r²SCAN+rVV10 gives a bilayer of GaSe-type GaInSe2 (Se-Ga-In-Se from the bottom) in AbbA CbbC stacking (sites lettered from the bottom, anions in capitals) (remark: rough, as the fitted sliding curve is poor) an interlayer shear mode of rigid layers of 12.7 cm-1.
rev-vdW-DF2 predicts that a bilayer of GaSe-type Ga2SSe (S-Ga-Ga-Se from the bottom) on GaSe-type Ga2SSe (Se-Ga-Ga-S from the bottom) in AbbA CbbC stacking (sites lettered from the bottom, anions in capitals) (remark: not checked against measurements) has an interlayer shear mode of rigid layers of 16.3 cm-1 and an interlayer breathing mode of rigid layers of 26.4 cm-1.